Calculated properties

Formula, System, Functional, Remark, "Log10 of the net rate per site in s⁻¹, ignoring competing reactions (150 °C)", "Log10 of the net rate per site in s⁻¹, ignoring competing reactions (250 °C)", "Log10 of the net rate per site in s⁻¹, ignoring competing reactions (350 °C)", "Log10 of the net rate per site in s⁻¹, ignoring competing reactions (450 °C)"
clean Cu(111) surface, "reaction C4H10N* + H2O → BuNH2 + OH* at a full inhibitor layer of butylamine (bound by BuNH2 → C4H10N* + ½ H2; 6.1 per nm²), A = 1.48 nm², P = 10 Pa", transition-state theory on optB88-vdW//r2SCAN+rVV10, r2SCAN+rVV10 missed its lab check on layers' densities and losses; an unconfirmed saddle; with estimated vibrations, -2.1, -1.1, -0.4, 0.2